GGA-PBEsol run on Ru substituting for Co at the Σ9 (221)[1-10] symmetric tilt grain boundary in fluorite CoSi2, 0.79 solute atoms per nm² (remark: not checked against measurements) finished: segregation energy from the same sort of site in bulk CoSi2 (negative if bound) (most stable site) = -0.78 eV